the gas-phase reaction MnH(CO)5 → Mn(CO)5 + H was studied in PBE0-D3(BJ), where its Mn-H bond length to the leaving ligand in the reactant equals 1.561 Å, its total Wiberg-Mayer bond index to the leaving ligand equals 0.48, its compliance-based force constant of the bond that breaks equals 208 N/m, its net Bader charge on the leaving group in the reactant equals -0.19 e and its electronic bond dissociation energy without fragment relaxation equals 283 kJ/mol.